Computed values

According to r2SCAN meta-GGA, FeCo2 [I4/mmm, No. 139] has a volume of 11.2 Å³ per atom.